{"formula": "HfO2 in the polar orthorhombic phase (space group Pca2_1, No. 29) with uncompensated V_O on 1.56% of O sites", "case": "Hf32O63 cell, single-domain (111) film at -2% equibiaxial strain, index 1 for the long axis and 3 for the direction of polarization with respect to fluorite", "xc": "DFT (r2SCAN)", "remark": "not checked against measurements", "d33,f (clamped film, out-of-plane) [pm/V]": -2.51}
{"formula": "Pca2₁ Hf0.5Zr0.5O2 with 6.25% Ba on cation sites, compensated by vacancies on 3.12% of O sites", "case": "film orientation (001), biaxial strain -2%, alloy model: one Hf15Zr15Ba2O62 SQS, domain state: single, tensor axes: 1 = long axis, 3 = P direction from the fluorite reference", "xc": "DFT (r2SCAN)", "remark": "not checked against measurements; functionals disagree widely", "d33,f (clamped film, out-of-plane) [pm/V]": -2.37}
{"formula": "ZrO2 in the polar orthorhombic phase (space group Pca2_1, No. 29) with uncompensated V_O on 1.56% of O sites", "case": "Zr32O63 cell, single-domain (111) film at 0% equibiaxial strain, index 1 for the long axis and 3 for the direction of polarization with respect to fluorite", "xc": "DFT (r2SCAN)", "remark": "not checked against measurements", "d33,f (clamped film, out-of-plane) [pm/V]": -2.33}
{"formula": "wurtzite AlN with Ca on 8.33% of the cation sites and Ti on 8.33% of the cation sites", "case": "(0001) film at +3% biaxial strain, one quasi-random Al40Ca4Ti4N48 cell, single domain", "xc": "DFT-LDA", "remark": "the same calculation in r2SCAN+rVV10 missed its lab check", "d33,f (clamped film, out-of-plane) [pm/V]": 14.11}
{"formula": "aluminum- and scandium-doped Pca2_1 Hf0.5Zr0.5O2 with the two dopants on 6.25% and 6.25% of the cation sites respectively and 3.12% of the O sites vacant for charge compensation", "case": "at zero stress, single quasirandom Hf14Zr14Al2Sc2O62 supercell without domain walls, tensor axes: 1 long axis, 3 along P (P = 0 in fluorite)", "xc": "DFT (PBEsol)", "remark": "not checked against measurements; a more distorted form of the stress-free polar phase is lower", "substrate-clamped piezoelectric response d33,f along c [pm/V]": -7.15}
{"formula": "wurtzite Al0.75Sc0.25N doped with 16.7% Y on the cation sites", "case": "(0001) layer biaxially strained by -3%, one quasi-random Al28Sc12Y8N48 structure, one polar domain", "xc": "DFT (r2SCAN)", "remark": "the same calculation in r2SCAN+rVV10 missed its lab check", "d33,f (clamped film, out-of-plane) [pm/V]": 6.63}
{"formula": "Sn-doped polar orthorhombic HfO2 (Pca2₁) with Sn on 6.25% of cation sites", "case": "film orientation (111), biaxial strain +2%, alloy model: one Hf30Sn2O64 SQS, domain state: single, tensor axes: 1 = long axis, 3 = P direction from the fluorite reference", "xc": "DFT-LDA", "remark": "not checked against measurements", "d33,f (clamped film, out-of-plane) [pm/V]": -0.94}
{"formula": "polar orthorhombic (Pca21) ZrO2 with Sb on 18.8% of the cation sites and compensating vacancies on 4.69% of the O sites", "case": "stress-free, one quasi-random Zr26Sb6O61 cell, single domain, axis 1 the long one and 3 along the polarization as counted from fluorite", "xc": "r2SCAN+rVV10", "remark": "not checked against measurements", "substrate-clamped piezoelectric response d33,f along c [pm/V]": -3.26}